Simulation summary

With r²SCAN+rVV10, we obtain for IrPd2Te6 (space group P-31m) a palladium 4d density of states at the Fermi energy per eV per palladium atom of 0.20, an iridium 5d density of states at the Fermi energy per eV per iridium atom of 0.21, a tellurium 5s density of states at the Fermi energy per eV per tellurium atom of 0.020 and a tellurium 5p density of states at the Fermi energy per eV per tellurium atom of 0.33.
With r²SCAN, we obtain for Pt2RhNi (space group P4/mmm) a nickel 3d density of states at the Fermi energy per eV per nickel atom of 1.70, a rhodium 4d density of states at the Fermi energy per eV per rhodium atom of 1.39 and a platinum 5d density of states at the Fermi energy per eV per platinum atom of 0.65.
With r²SCAN, we obtain for Zn5RuNi4 (space group Pmmm) a nickel 3d density of states at the Fermi energy per eV per nickel atom of 0.37, a ruthenium 4d density of states at the Fermi energy per eV per ruthenium atom of 1.04 and a zinc 3d density of states at the Fermi energy per eV per zinc atom of 0.014.
With r²SCAN, we obtain for Y4SrS6 (space group Cmcm) a strontium 4d density of states at the Fermi energy per eV per strontium atom of 0.066, an yttrium 4d density of states at the Fermi energy per eV per yttrium atom of 0.64 and a sulfur 3p density of states at the Fermi energy per eV per sulfur atom of 0.060.
With r²SCAN, we obtain for AuMg2Sr (space group Cmcm) a strontium 4d density of states at the Fermi energy per eV per strontium atom of 0.80 and a gold 5d density of states at the Fermi energy per eV per gold atom of 0.042.
With r²SCAN+U, we obtain for K4LiPu3O8 (space group C2/m) a plutonium 6d density of states at the Fermi energy per eV per plutonium atom of 0.033, a plutonium 5f density of states at the Fermi energy per eV per plutonium atom of 1.03 and an oxygen 2p density of states at the Fermi energy per eV per oxygen atom of 0.016.
Calculations on Ga3Pt4MnSr2 (space group P-4m2) with r²SCAN yield a strontium 4d density of states at the Fermi energy per eV per strontium atom of 0.38, a manganese 3d density of states at the Fermi energy per eV per manganese atom of 0.33, a platinum 5d density of states at the Fermi energy per eV per platinum atom of 0.29, a gallium 4s density of states at the Fermi energy per eV per gallium atom of 0.082 and a gallium 4p density of states at the Fermi energy per eV per gallium atom of 0.51.
Calculations on Al3RhSc2 (space group R-3m) with r²SCAN yield a scandium 3d density of states at the Fermi energy per eV per scandium atom of 0.95, a rhodium 4d density of states at the Fermi energy per eV per rhodium atom of 0.45 and an aluminum 3p density of states at the Fermi energy per eV per aluminum atom of 0.25.
Calculations on ScSe2S (space group Cmcm) with r²SCAN+rVV10 yield a scandium 3d density of states at the Fermi energy per eV per scandium atom of 0.026, a selenium 4p density of states at the Fermi energy per eV per selenium atom of 0.22 and a sulfur 3p density of states at the Fermi energy per eV per sulfur atom of 0.022.
With r²SCAN, we obtain for Pt3EuBa4O12 (space group C2/m) a barium 5d density of states at the Fermi energy per eV per barium atom of 0.036, a europium 5d density of states at the Fermi energy per eV per europium atom of 0.014, a europium 4f density of states at the Fermi energy per eV per europium atom of 0.89, a platinum 5d density of states at the Fermi energy per eV per platinum atom of 0.56 and an oxygen 2p density of states at the Fermi energy per eV per oxygen atom of 0.22.
Calculations on PaHf2Se6 (space group C2/m) with r²SCAN+rVV10 yield a protactinium 6d density of states at the Fermi energy per eV per protactinium atom of 0.38, a protactinium 5f density of states at the Fermi energy per eV per protactinium atom of 0.73, a hafnium 5d density of states at the Fermi energy per eV per hafnium atom of 0.59 and a selenium 4p density of states at the Fermi energy per eV per selenium atom of 0.061.
Calculations on Ir6VNb (space group P-6m2) with r²SCAN yield a niobium 4d density of states at the Fermi energy per eV per niobium atom of 0.13, a vanadium 3d density of states at the Fermi energy per eV per vanadium atom of 0.33 and an iridium 5d density of states at the Fermi energy per eV per iridium atom of 0.35.
Calculations on Pd5ScSi (space group P4/mmm) with r²SCAN yield a scandium 3d density of states at the Fermi energy per eV per scandium atom of 0.16, a palladium 4d density of states at the Fermi energy per eV per palladium atom of 0.055 and a silicon 3p density of states at the Fermi energy per eV per silicon atom of 0.15.
With r²SCAN, we obtain for Ca2Pd2AgIn5 (space group P4/mbm) a calcium 3d density of states at the Fermi energy per eV per calcium atom of 0.38, a palladium 4d density of states at the Fermi energy per eV per palladium atom of 0.18, a silver 4d density of states at the Fermi energy per eV per silver atom of 0.068, an indium 5s density of states at the Fermi energy per eV per indium atom of 0.079 and an indium 5p density of states at the Fermi energy per eV per indium atom of 0.46.
Calculations on Pt5PdSc4 (space group C2/m) with r²SCAN yield a scandium 3d density of states at the Fermi energy per eV per scandium atom of 0.63, a palladium 4d density of states at the Fermi energy per eV per palladium atom of 0.27 and a platinum 5d density of states at the Fermi energy per eV per platinum atom of 0.16.
Calculations on V2EuO6 (space group C2/m) with r²SCAN yield a europium 5d density of states at the Fermi energy per eV per europium atom of 0.039, a europium 4f density of states at the Fermi energy per eV per europium atom of 1.53, a vanadium 3d density of states at the Fermi energy per eV per vanadium atom of 0.45 and an oxygen 2p density of states at the Fermi energy per eV per oxygen atom of 0.034.
Calculations on Sr2Pt4InAl3 (space group P-4m2) with r²SCAN yield a strontium 4d density of states at the Fermi energy per eV per strontium atom of 0.37, a platinum 5d density of states at the Fermi energy per eV per platinum atom of 0.27, an indium 5s density of states at the Fermi energy per eV per indium atom of 0.060, an indium 5p density of states at the Fermi energy per eV per indium atom of 0.57 and an aluminum 3p density of states at the Fermi energy per eV per aluminum atom of 0.42.
With r²SCAN, we obtain for Y2IrSn (space group P4/mmm) an yttrium 4d density of states at the Fermi energy per eV per yttrium atom of 0.53, an iridium 5d density of states at the Fermi energy per eV per iridium atom of 0.87, a tin 5s density of states at the Fermi energy per eV per tin atom of 0.035 and a tin 5p density of states at the Fermi energy per eV per tin atom of 0.28.
Calculations on LaPtAuIn (space group F-43m) with r²SCAN yield a lanthanum 5d density of states at the Fermi energy per eV per lanthanum atom of 0.76, a lanthanum 4f density of states at the Fermi energy per eV per lanthanum atom of 0.075, a platinum 5d density of states at the Fermi energy per eV per platinum atom of 0.30, a gold 5d density of states at the Fermi energy per eV per gold atom of 0.10, an indium 5s density of states at the Fermi energy per eV per indium atom of 0.043 and an indium 5p density of states at the Fermi energy per eV per indium atom of 0.83.
With r²SCAN, we obtain for Co12HfB6 (space group R-3m) a hafnium 5d density of states at the Fermi energy per eV per hafnium atom of 0.49, a cobalt 3d density of states at the Fermi energy per eV per cobalt atom of 0.79 and a boron 2p density of states at the Fermi energy per eV per boron atom of 0.17.
With r²SCAN, we obtain for La2Fe3Co (space group R-3m) a lanthanum 5d density of states at the Fermi energy per eV per lanthanum atom of 0.52, a lanthanum 4f density of states at the Fermi energy per eV per lanthanum atom of 0.096, a cobalt 3d density of states at the Fermi energy per eV per cobalt atom of 0.50 and an iron 3d density of states at the Fermi energy per eV per iron atom of 0.88.
Calculations on ordered YTe0.25Se0.75 (space group P6_3/mmc) with r²SCAN+rVV10 yield an yttrium 4d density of states at the Fermi energy per eV per yttrium atom of 0.64, a tellurium 5s density of states at the Fermi energy per eV per tellurium atom of 0.006, a tellurium 5p density of states at the Fermi energy per eV per tellurium atom of 0.048 and a selenium 4p density of states at the Fermi energy per eV per selenium atom of 0.047.
With r²SCAN, we obtain for MoNb2Ta3 (space group P2_1/m) a tantalum 5d density of states at the Fermi energy per eV per tantalum atom of 0.91, a niobium 4d density of states at the Fermi energy per eV per niobium atom of 0.89 and a molybdenum 4d density of states at the Fermi energy per eV per molybdenum atom of 0.61.
Calculations on GaNi5Fe2 (space group Fmmm) with r²SCAN yield an iron 3d density of states at the Fermi energy per eV per iron atom of 0.60, a nickel 3d density of states at the Fermi energy per eV per nickel atom of 0.56, a gallium 4s density of states at the Fermi energy per eV per gallium atom of 0.054 and a gallium 4p density of states at the Fermi energy per eV per gallium atom of 0.26.
With r²SCAN, we obtain for AgMg5Y (space group Cmcm) an yttrium 4d density of states at the Fermi energy per eV per yttrium atom of 1.04 and a silver 4d density of states at the Fermi energy per eV per silver atom of 0.033.
With r²SCAN, we obtain for AuRh3Sc4 (space group P4/mmm) a scandium 3d density of states at the Fermi energy per eV per scandium atom of 0.35, a rhodium 4d density of states at the Fermi energy per eV per rhodium atom of 0.20 and a gold 5d density of states at the Fermi energy per eV per gold atom of 0.095.
With r²SCAN, we obtain for ZrMgSc (space group P4/nmm) a scandium 3d density of states at the Fermi energy per eV per scandium atom of 0.71 and a zirconium 4d density of states at the Fermi energy per eV per zirconium atom of 0.89.
With r²SCAN, we obtain for IrSrN (space group P4_2/mmc) a strontium 4d density of states at the Fermi energy per eV per strontium atom of 0.12, an iridium 5d density of states at the Fermi energy per eV per iridium atom of 0.42 and a nitrogen 2p density of states at the Fermi energy per eV per nitrogen atom of 0.19.
Calculations on Ti5Ir6Al (space group Immm) with r²SCAN yield a titanium 3d density of states at the Fermi energy per eV per titanium atom of 0.75, an iridium 5d density of states at the Fermi energy per eV per iridium atom of 0.23 and an aluminum 3p density of states at the Fermi energy per eV per aluminum atom of 0.27.
With r²SCAN, we obtain for Ga3Zn4Ca2Ge (space group P-4m2) a calcium 3d density of states at the Fermi energy per eV per calcium atom of 0.29, a zinc 3d density of states at the Fermi energy per eV per zinc atom of 0.015, a gallium 4s density of states at the Fermi energy per eV per gallium atom of 0.053, a gallium 4p density of states at the Fermi energy per eV per gallium atom of 0.53, a germanium 4s density of states at the Fermi energy per eV per germanium atom of 0.060 and a germanium 4p density of states at the Fermi energy per eV per germanium atom of 0.34.
With r²SCAN, we obtain for PdTh2 (space group I4/mcm) a thorium 6d density of states at the Fermi energy per eV per thorium atom of 0.90, a thorium 5f density of states at the Fermi energy per eV per thorium atom of 0.30 and a palladium 4d density of states at the Fermi energy per eV per palladium atom of 0.16.
With r²SCAN+rVV10, we obtain for CrMnTe3 (space group R-3) a manganese 3d density of states at the Fermi energy per eV per manganese atom of 0.13, a chromium 3d density of states at the Fermi energy per eV per chromium atom of 0.19, a tellurium 5s density of states at the Fermi energy per eV per tellurium atom of 0.012 and a tellurium 5p density of states at the Fermi energy per eV per tellurium atom of 0.32.